With r2SCAN meta-GGA, we obtain for an ordered alloy with Fe on 1 of 8 Ga sites in GaN (P63mc) (wurtzite structure, neutral Ga7FeN8 cell of symmetry P3m1, in tension along [0001], other stresses relaxed) a distance between the Ga-N neighbours that the load stretches most (at 0% tensile strain) of 1.957 Å, a distance between the Ga-N neighbours that the load stretches most (at 1% tensile strain) of 1.967 Å, a distance between the Ga-N neighbours that the load stretches most (at 2.5% tensile strain) of 1.984 Å, a distance between the Ga-N neighbours that the load stretches most (at 5% tensile strain) of 2.019 Å, a distance between the Ga-N neighbours that the load stretches most (at 7.5% tensile strain) of 2.063 Å and a distance between the Ga-N neighbours that the load stretches most (at 10% tensile strain) of 2.118 Å.